| Crystal | Space group | System | Theory | Result |
|---|---|---|---|---|
| PdRuIr2Te8 | P-1 | - | r2SCAN+rVV10 | mass density 9.73 g/cm^3; energy relative to the most stable decomposition products 49 meV/atom; energy of cohesion 4.18 eV atom⁻¹; density of states at the Fermi level 0.60 per eV per atom |
| W3Si5B | Cmcm | - | r²SCAN | mass density 10.30 g/cm^3; energy relative to the most stable decomposition products 85 meV/atom; energy of cohesion 6.17 eV atom⁻¹; density of states at the Fermi level 0.19 per eV per atom |
| Y3Pd6Al2 | Im-3m | - | r²SCAN | mass density 7.60 g/cm^3; energy relative to the most stable decomposition products 35 meV/atom; energy of cohesion 4.93 eV atom⁻¹; density of states at the Fermi level 0.51 per eV per atom |
| LiMg7B16 | P6/mmm | - | r²SCAN | mass density 2.56 g/cm^3; energy relative to the most stable decomposition products 28 meV/atom; energy of cohesion 4.86 eV atom⁻¹; density of states at the Fermi level 0.21 per eV per atom |
| SnTa2O6 | C2 | - | r²SCAN | mass density 7.50 g/cm^3; energy of cohesion 6.67 eV atom⁻¹ |
| BiInO2F2 | P2/c | - | r2SCAN+rVV10 | mass density 7.78 g/cm^3; energy relative to the most stable decomposition products 24 meV/atom; energy of cohesion 4.28 eV atom⁻¹ |
| Na2BiCu4O8 | P21/m | - | r²SCAN | mass density 5.69 g/cm^3; energy of cohesion 3.84 eV atom⁻¹; density of states at the Fermi level 0.168 per eV per atom |
| CdZn2F6 | P42/mnm | - | r²SCAN | mass density 5.18 g/cm^3; energy relative to the most stable decomposition products 24 meV/atom; energy of cohesion 3.54 eV atom⁻¹ |
| Ac2MgSiN4 | P3121 | - | r2SCAN+rVV10 | mass density 7.44 g/cm^3; energy relative to the most stable decomposition products -38 meV/atom; energy of cohesion 5.65 eV atom⁻¹ |
| CaGe2S2 | P-3m1 | - | r²SCAN | mass density 3.40 g/cm^3; energy relative to the most stable decomposition products 34 meV/atom; energy of cohesion 4.24 eV atom⁻¹ |
| CdPd2Te6 | R-3 | - | r2SCAN+rVV10 | mass density 7.75 g/cm^3; energy relative to the most stable decomposition products 59 meV/atom; energy of cohesion 3.09 eV atom⁻¹; density of states at the Fermi level 0.38 per eV per atom |
| RhPd6Ag7Zn6 | Cm | - | r²SCAN | mass density 10.37 g/cm^3; energy relative to the most stable decomposition products 85 meV/atom; energy of cohesion 3.23 eV atom⁻¹; density of states at the Fermi level 0.23 per eV per atom |
| Ag2SnTeSe2 | Cmc21 | no spin | r2SCAN+rVV10 | mass density 5.89 g/cm^3; energy of cohesion 3.15 eV atom⁻¹ |
| W2Ir2C | P63/mmc | - | r²SCAN | mass density 19.35 g/cm^3; energy relative to the most stable decomposition products 137 meV/atom; energy of cohesion 7.71 eV atom⁻¹; density of states at the Fermi level 0.43 per eV per atom |
| Ba4Ti2Nb4O13 | I4/mmm | without spin polarization | r²SCAN | mass density 6.38 g/cm^3; energy of cohesion 6.49 eV atom⁻¹; density of states at the Fermi level 0.149 per eV per atom |
| BaIr2C | P4/mmm | - | r²SCAN | mass density 10.63 g/cm^3; energy relative to the most stable decomposition products 139 meV/atom; energy of cohesion 6.11 eV atom⁻¹; density of states at the Fermi level 0.42 per eV per atom |